DFT results

non-crystalline In-Zn oxide of metal composition In:Zn = 1:1, O atom (bonded to 1 In and 3 Zn; 3.13 Å from the defect) at an O vacancy (charge 0; the missing O was bonded to 4 In; nearest metals In at 1.4 Å, In at 2.0 Å, In at 2.4 Å, In at 2.5 Å and Zn at 3.3 Å); r²SCAN (remark: not checked against measurements; a learned potential made the glass; with the core hole its sign may differ); initial-state O 1s binding-energy shift (relative to its element's mean in the defect-free film): -0.04 eV; initial-state O 1s binding-energy shift (relative to the same atom without the defect): -0.10 eV
gaseous BH2(AsH3), name: (arsine)dihydridoboron; r2SCAN-D4//ωB97X-D3(BJ) (remark: not checked against measurements; the neutral has a lower form; this method's vertical and adiabatic electronic energies are in an impossible order, so at least one is poor); adiabatic electron affinity (the anion is rearranged): 3.29 eV